r2SCAN gives Ti$_{8}$LiPdZn$_{2}$ (space group I4/mmm) a cell volume per atom of 16 Å^3/atom.
rev-vdW-DF2 gives CoTeBr (space group P2$_{1}$/m) a min. optical phonon freq. at Γ (imag. as negative) of 94.06 cm^-1.
PBEsol predicts that ordered Zr$_{2.5}$Ti$_{0.5}$GaC (space group Amm2) has a calculated band gap E$_{g}$ of 0.0 eV.
r2SCAN+SOC predicts that Hf$_{4}$ZrN$_{4}$ (space group I4/m) has a DOS within ~0.2 eV of E$_{F}$ of 0.403 states/eV per atom.
HSE06+D3 gives GeH$_{3}$Cl (space group Cmc2$_{1}$) (remark: doubtful) a directional harmonic mean hole mass ⟨1/m$_{h}$*⟩⁻¹ of 1.564 m₀.
HSE12s predicts that MnCuCoAl (space group F$\bar{4}$3m) has a net spin moment of 1.5 μB per atom.
SevenNet-0 (machine-learned potential) predicts that Fe$_{3}$C$_{2}$ (space group Cmcm) has a cell volume per atom of 9 Å^3/atom.
r2SCAN predicts that MgGaSiN$_{3}$ (space group Cc) (ε$_{biax}$ = +2% in the (001) plane, all other strains zero) has a calculated band gap E$_{g}$ of 3.7 eV.
PET-OMat-S (machine-learned potential) gives Ag$_{3}$Te$_{6}$BrCl$_{2}$ (space group P1) a cell volume per atom of 31 Å^3/atom.
PBEsol predicts that MgPt2Si2 (space group Cmcm) has a calculated band gap E$_{g}$ of 0.0 eV.
HISS predicts that Ti$_{2}$NiLi$_{5}$ (space group I4/mmm) has a cell volume per atom of 15 Å^3/atom.
PET-OMat-S (machine-learned potential) gives Co$_{5}$Cu$_{2}$ (space group Immm) (remark: without LO-TO splitting) a top zone-centre optical mode of 266 cm^-1.
MACE-MPA-0 (machine-learned potential) gives Mn2 Nb1 W1 (space group No. 123) (P4/mmm ordering, 33% unlike pairs) a cell volume per atom of 14 Å^3/atom.
rSCAN predicts that Ti$_{6}$Cd$_{2}$P (space group P$\bar{6}$2m) (using the Ti$_{6}$Ga$_{2}$P cell parameters) has a DOS within ~0.2 eV of E$_{F}$ of 1.361 states/eV per atom.
rev-vdW-DF2 gives ordered In$_{2}$SSe$_{1.5}$Te$_{0.5}$ (space group Pm) a calculated band gap E$_{g}$ of 0.0 eV.
MACE-MPA-0 (machine-learned potential) gives LaSn (space group Pm-3m) an enthalpy of formation of -0.7 eV per atom.